DFT results

CKPTi2 (#99), -0.75% biaxial strain in the (110) plane by DFT-PBEsol (remark: without LO-TO splitting) → highest Γ-point phonon frequency 601 cm^-1
GaN2Y (#166), on the lattice of YInN2 by DFT-PBE → calculated electronic band gap 0.7 eV
Bi5Pd3Rh3Sb (#8), +2.4% uniaxial strain along [010], other dimensions held by DFT-PBE → mean distance to the closest neighbouring atom 2.789 Å, shortest center-to-vertex distance in the Rh coordination polyhedron 2.739 Å, longest Rh bond length in the first coordination shell 2.951 Å
CHfInMg (#187) by DFT-r2SCAN → density 7.648 g/cm^3, mean distance to the closest neighbouring atom 2.471 Å, length of lattice vector a 3.340 Å, lattice parameter c 14.82 Å, average Hf-site bond length (3 nearest neighbors) 2.181 Å
InScAl2S6 (Cm) by DFT-r2SCAN → mean first-shell distance ⟨R⟩ for the S site 2.386 Å
MgO3Zn2 (#156), +0.75% biaxial strain in the (10-10) plane by DFT-PBEsol → hole eff. mass (directional harmonic avg.) 0.724 mₑ, ΔE vs. the undeformed cell 0.667 meV/atom, mean in-plane normal stress in the tension-positive convention 1.343 GPa
CrMnSeTe (#156) by PW91 (remark: doubtful: the run may have ended in a false, metastable or unconverged electronic or spin state) → calculated electronic band gap 0.0 eV
germanium(II) selenide (#216) by revTPSS → average DOS within approximately ±0.2 eV of the Fermi level 0.158 states/eV per atom, ⟨v_F⟩ 3.425 10⁵ m/s
HfN3NbTi (#164), -3% uniaxial strain along [0001] by DFT-r2SCAN → volume per atom 11 A^3/atom
nickel monoxide (#225), +2.4% biaxial strain in the (001) plane by LDA (VWN) (remark: not the ground state; doubtful) → average DOS within approximately ±0.2 eV of the Fermi level 1.020 states/eV per atom, ⟨v_F⟩ 3.869 10⁵ m/s, largest local magnetic moment (spin contribution) 0.001 Bohr magnetons; vs experiment: unstrained NiO (rock salt, Fm-3m): ordered moment = 2 μB (for Ni)
Cd4Se7Zn3 (#44) by PET-OMAD-S+D3(BJ) (machine-learned potential) (remark: without LO-TO splitting) → highest Γ-point phonon frequency 232 cm^-1
Cu2GaInO4 (#164), at 9 GPa by MACE-MPA-0 (machine-learned potential) → volume per atom 12 A^3/atom